We ran r2SCAN+rVV10 on a 4-atom Pd cluster adsorbed on Si(111) whose top Si atoms each carry one CH3 (best structure from the search, no reaction with the substrate) (remark: this method missed its lab check; an atom lies within the surface; the lowest form lies wholly beneath the top layer; rests on an intact structure that is metastable against reacting with the surface; the flat form isn't level) and found that its energy to split into adsorbed clusters of 2 and 2 atoms is 1.03 eV.